Q: What does r²SCAN+rVV10//rev-vdW-DF2 give for the CH3CHCH2 adsorbate on the Co/Si-terminated CoSi2(110) facet (remark: the same calculation in rev-vdW-DF2 missed its lab check on binding energies)?
A: The harmonic free energy of adsorption at 10 Pa (200 °C) is -0.17 eV, the harmonic free energy of adsorption at 10 Pa (300 °C) is 0.10 eV and the harmonic free energy of adsorption at 10 Pa (400 °C) is 0.38 eV.

Task: estimate the PBEsol on r²SCAN+rVV10 geometries result for a free-standing (110) film of 6 cation layers cut from tetragonal (P42/nmc) ZrO2 (indexed on a 3.6 × 3.6 × 5.2 Å cell, with 1 NH3 taken up on each face per 26 Å² cell) (remark: not checked against measurements).
Answer: energy of the crystal that it was cut from relative to the bulk monoclinic (P21/c) phase 78.7 meV per cation

Q: What does B3LYP-D4/C-PCM give for the intermediate in the aqueous cleavage of the In-O bond of In(OH)F(H2O)-OIn(OH)2(H2O) (a cluster model of In2O3) by H3PO4 (3 further explicit waters, etchant at 1 mol/L, a path on which the metal first binds the new group; at this point: with the bond whole and a new group other than water on the metal)?
A: The In-O distance (bond to the leaving group) is 2.149 Å.

Task: estimate the PBEsol result for Pca2₁ HfO2 with Ga on 12.5% and Nb on 12.5% of the cation sites (stress-free, one quasi-random Hf24Ga4Nb4O64 cell, uniform polarization reversal with the polar and spacer layers swapping roles) (remark: the same calculation in r2SCAN+rVV10 missed its lab check; real films switch at far lower fields).
Answer: intrinsic coercive field from the path's steepest slope (forward) 10.8 MV/cm and intrinsic coercive field from the path's steepest slope (backward) 7.3 MV/cm

Task: estimate the DLPNO-CCSD(T)/CBS//B3LYP-D4 plus ωB97M-V/SMD solvation result for Ge–O bond cleavage in Ge(OH)3-OSiH3 (a cluster model of SiGe oxide) by HCl in aqueous solution (3 further explicit waters, etchant at 1 mol/L, its parts already together, associative path) (remark: this method missed its lab check).
Answer: Gibbs energy of the product complex relative to the separated reactants (25 °C) 9.1 kJ/mol

Task: estimate the ωB97M-V//ωB97X-D3(BJ) result for the gas-phase dissociation MoCp2H → MoCpH + Cp (remark: not checked against measurements; a ground state's spin is unsure).
Answer: bond dissociation energy at 0 K 4.93 eV

Q: What does rev-vdW-DF2//r²SCAN+rVV10 give for the reaction AcOH → OAc* + H* (by O-H scission, opening one of the surface's Si-O bonds; AcOH = acetic acid) on methylated amorphous SiO2 (a model of SiOCH), with 2.8 Si-CH3 and 1.4 OH per nm² (1.45 nm² cell) (remark: not checked against measurements; one patch of a glass that a learned potential made; the slab may have a lower form)?
A: The reaction energy (from the separated reactants to the adsorbed products) is 0.23 eV.

Q: What does HSE06 give for W on Hf's site in monoclinic HfO2 (P21/c) (net spin 2 μB at charge -2 and 1 μB at charge -3, in a metastable form at charge -2) (remark: one charge is never the lowest (negative U); the same atoms are lower as another defect)?
A: The transition level above valence band (-2/-3) is 5.23 eV and the transition level below conduction band (-2/-3) is 0.49 eV.

Q: What does HSE06 give for vacant O site in amorphous In–Zn oxide (In:Zn = 5:1) (mean over 3 sites with 4 In around the O site) (remark: a learned potential made the glass; probably too shallow; leaves out levels buried in the valence band; some of its traps are shallow in r2SCAN, and may ionise in a larger cell)?
A: The filled Kohn-Sham defect level relative to the conduction band minimum (charge 0) is -0.44 eV.

Task: estimate the rev-vdW-DF2//r²SCAN+rVV10 result for the reaction Ru(EtCp)2 → C14H17Ru* + H* (by C-H scission, on the surface's metal atoms; Ru(EtCp)2 = bis(ethylcyclopentadienyl)ruthenium) at a full inhibitor layer of 3-hexyne (bound by hexyne → C6H9* + ½ H2; 2.8 per nm²), less one molecule per cell, on pristine TiN(100) (1.78 nm² cell) (remark: not checked against measurements).
Answer: reaction energy (from the separated reactants to the adsorbed products) 0.39 eV

Task: estimate the r²SCAN-D4//PBE0-D3(BJ) result for the gas-phase reaction Si(nPr)4 → SiH(nPr)3 + propene (remark: not checked against measurements).
Answer: activation enthalpy at 298 K (one step) 327.4 kJ/mol

Q: What does r2SCAN give for the P_{i} defect in molybdenum (Im-3m) (under 1 bar each of PH3 and H2, if no compound forms) (remark: not checked against measurements)?
A: The log10 of the solubility in P atoms per host atom (100 °C) is -51.1, the log10 of the solubility in P atoms per host atom (400 °C) is -28.0 and the log10 of the solubility in P atoms per host atom (800 °C) is -17.1.